Computed values

## OH-terminated amorphous InGaZnO₄ (6.9 OH nm⁻²), band of the torsion of OH bonded to Ga (one mode per cell) at the reacting site before the step O-H* + AlMe3 → O-AlMe2* + CH4, 1.2 nm² cell
GGA-PBEsol results
remark: not checked against measurements; one small patch, and a learned potential made the glass; rough, from few k-points
infrared intensity (per cell, summed over both in-plane directions): 130 km/mol

## 4H-SiC (P63mc), S on C's site next to Ti on Si's site, 4H polytype, charge 0, spin 1, on the quasi-cubic site of C and the quasi-cubic site of Si, about C3v symmetry, nucleus: S with 3 Si at 2.16 to 2.17 Å and 1 Ti at 2.31 Å, part of the defect, 2.31 Å from the atom with the most spin
DD-PBE0 on HSE06 geometries results
remark: the isotropic part lacks core polarization
isotropic ³³S hyperfine coupling a: -12.4 MHz
axial ³³S hyperfine coupling b (A∥ = a + 2b): -0.07 MHz

## amorphous HfO₂ surface at a coverage of 6.7 OH per nm², Si atom (in SiH2; bonded to 2 H, and to 2 O of the surface) of reacted SiH2 (turned into H3OSi (with OH from the slab, on O)), coverage 0.84 per nm²
PBEsol ΔSCF on r2SCAN+rVV10 geometries results
remark: not checked against measurements; one small patch, and a learned potential made the glass; other products may be lower; less sure, as electrons probably drifted into a level that the hole pulls down
core-level Si 2p3/2 binding-energy shift (relative to Si bonded to 2 H in gaseous SiH2): -2.58 eV

## Σ17 (530)[001] symmetric tilt boundary in bcc molybdenum containing fluorine impurities, 1.15 solute atoms per nm²
GGA-PBEsol results
remark: the same calculation in r2SCAN missed its lab check
segregation energy from its most stable site in bulk Mo (negative if bound) (most stable site): -2.21 eV

## a single H adatom on bare InAs(110)
r2SCAN+rVV10 results
remark: this method missed its lab check on barriers; the search for paths was incomplete; the program warned about an electronic state
hopping diffusion barrier in the second easiest direction: 1.190 eV

## sublimation Sr2(C9H19N4)4(s) → Sr2(C9H19N4)4(g) (C9H19N4 has SMILES CC(=CC(C)=NN(C)C)[N-]N(C)C), molecular crystal, space group P21/c, 2 formula units per primitive cell
rev-vdW-DF2 results
remark: this method missed its lab check on differences between like compounds; this functional's sublimation energies depend on the pseudopotentials
static sublimation energy (no vibrations): 237.5 kJ/mol
sublimation enthalpy at 298 K (estimated as the static energy minus 2RT): 232.5 kJ/mol
energy to separate the crystal into unrelaxed molecules: 255.8 kJ/mol
energy change of a free molecule on relaxing from its shape in the crystal: -18.3 kJ/mol

## gaseous MgH(NiPr2), name: (diisopropylamido)hydridomagnesium
r2SCAN-D4//ωB97X-D3(BJ) results
remark: not checked against measurements
vertical ionization energy: 7.10 eV
adiabatic ionization energy: 6.83 eV

## Mg at the (10-13)[1-210] symmetric tilt grain boundary of hcp Ru, substituting on the most open Ru site, one solute atom per 0.67 nm²
r²SCAN results
remark: this method missed its lab check
segregation energy from a substitutional site in bulk Ru (negative if bound): -0.66 eV

## WCl₅ on Si(100)(2×1) with a single NH₂ and a single H on each dimer, the NH₂ groups aligned on one side of the row, coverage 0.85 per nm², intact
rev-vdW-DF2//r2SCAN+rVV10 results
remark: not checked against measurements; the gap nearly closes, so it's sensitive to the cell and method
adsorption energy (negative if bound): -1.57 eV

## the fifth intermediate in the aqueous cleavage of the Si-H bond of SiH(NH2)2-H (a cluster model of hydrogen-rich nitride or polysilazane) by water, 3 further explicit waters, in pure water, associative path; at this point: with the bond broken and a new group on the center
B3LYP-D4/C-PCM results
Si-H distance (bond to the leaving group): 3.659 Å

## the aqueous cleavage of the Al-P bond of Al(OH)2(H2O)-PH2 (a cluster model of AlP) by acid hydrolysis with H3O⁺, 3 further explicit waters, etchant at 1 mol/L, hydrolysis
r2SCAN-D4/SMD//B3LYP-D4 results
remark: this method missed its lab check; in ωB97M-V/SMD it lies below a neighboring minimum, so is no barrier from that side; includes the metal's uptake of water; the metal may hold too few waters
Gibbs energy of the second transition state relative to the separated reactants (Al-P breaks, 25 °C): -69.2 kJ/mol

## interstitial H near the amorphous SiO₂/β-Ga₂O₃(-201) interface, 5.2 Å into the β-Ga2O3 from interface 1, bonded to 1 O at charge +1, bonded to 1 Ga at charge -1, Fermi level at the VBM of β-Ga2O3, against H2 molecules
HSE results
remark: one site in one model; not checked against measurements
formation energy (charge -1): 4.90 eV

## gaseous IrCp(vtms), name: (cyclopentadienyl)(vinyltrimethylsilane)iridium
binary-encounter-Bethe (BEB) theory on Hartree-Fock orbitals with an ωB97M-V threshold results
remark: not checked against measurements
electron-impact ionization rate coefficient (Maxwellian electrons, kT = 2 eV): 1.8e-15 m³/s
electron-impact ionization rate coefficient (Maxwellian electrons, kT = 3 eV): 1e-14 m³/s
electron-impact ionization rate coefficient (Maxwellian electrons, kT = 5 eV): 5.4e-14 m³/s
electron-impact ionization rate coefficient (Maxwellian electrons, kT = 10 eV): 2.5e-13 m³/s

## nickel monosilicide (Pnma), palladium atoms randomly occupying nickel lattice sites, 12.0 per 100 lattice sites, or 24% of the Ni sites
LDA on PBEsol geometries results
density of states at the Fermi level: 0.28 states/(eV atom)

## alpha-quartz SiO2 (P3221), Mg on Si's site next to interstitial Li, charge 0, spin 1/2, about C1 symmetry, nucleus: O with 2 Si at 1.59 to 1.63 Å, 2.53 Å from the atom with the most spin
HSE results
net p spin on the atom (in its PAW sphere): 0.040 electrons

## amorphous indium-zinc oxide (1:2 In:Zn), In atom (bonded to 6 O at 2.12 to 2.26 Å), defect-free, quenched sample 7
LAK on r2SCAN geometries results
remark: such values missed their lab check, which had only other elements; a learned potential made the glass
quadrupole coupling C_Q of ¹¹⁵In: -174 MHz

## Ge(100)-(2×1) slab with one OH at the same end of every dimer in a row and one H at the opposite end, Si atom (in Cl5Si2; bonded to 3 Cl and Si) of the adsorbed product of the step O-H* + Si2Cl6 → O-Si(SiCl3)Cl2* + HCl (SiCl3 = trichlorosilyl), coverage 0.78 per nm²
r2SCAN ΔSCF on r2SCAN+rVV10 geometries results
remark: its lab check passed, but had no case like this; the product may have lower forms
core-level Si 2p3/2 binding energy (from the vacuum level of the adsorbate-free surface, calibrated to one measured line): 107.88 eV

## oxygen vacancy near the a-La₂O₃/a-SiO₂ interface, 0.3 Å into the amorphous SiO2 from interface 1, at a site bonded to 2 La + 1 Si
r²SCAN results
remark: one site in one model; not converged with the cell's size; the same calculation in HSE06 missed its lab check
effective correlation energy U (charge +1): -0.39 eV

## Al3 Ir1 (P6₃/mmc), cleavage along the (01-12) plane, Na3As-type structure, cut between atomic planes 0.89 Å apart, with Ir and Al outermost on both sides
r²SCAN results
remark: not checked against measurements
relaxed work of separation (both faces together, in the 1×1 cell): 2.89 J/m²
rigid work of separation (both faces together, unrelaxed): 3.61 J/m²
peak traction (in rigid separation): 26.2 GPa
opening at the peak traction: 0.6 Å
rigid work of separation per broken bond: 0.51 eV

## product complex (PC) for the abstraction Nb(CH₃)₃Cl₂(g) + NH₂(g) → Nb(CH₂)(CH₃)₂Cl₂(g) + NH₃(g), doublet
r2SCAN-D4//ωB97X-D3(BJ) results
remark: not checked against measurements
enthalpy at 298 K relative to the separated reactants: -79.2 kJ/mol

## Pd in place of one Ta atom 4.2 Å below the Si-terminated TaSi2(10-12) surface
rev-vdW-DF2 results
remark: this method missed its lab check on pure metals
substitution energy (Pd taken from solid Pd, Ta returned to solid Ta): 1.82 eV

## layered hexagonal phase of ZnO with a calcium cation fraction of 16.7%, constrained to stay flat, stress-free, one quasi-random Zn40Ca8O48 cell
GGA-PBEsol results
remark: not checked against measurements
energy relative to the wurtzite phase: 91.7 meV per formula unit

## wurtzite GaN with P on 2.08% of the anion sites, stress-free, Ga48PN47 cell, single domain
r2SCAN+rVV10 results
remark: not checked against measurements
piezoelectric constant e33: 0.75 C/m²
piezoelectric constant e31: -0.42 C/m²
piezoelectric constant e15: -0.30 C/m²
piezoelectric constant e31,f of a clamped film: -0.60 C/m²

## cadmium telluride, substitutional Ru impurity at the Cd site
HSE results
remark: spin-orbit coupling matters here, and is left out; less sure for a partly filled d or f shell
transition level above valence band (+1/0): 0.48 eV
transition level below conduction band (+1/0): 1.10 eV
transition level above valence band (0/-1): 0.99 eV
transition level below conduction band (0/-1): 0.59 eV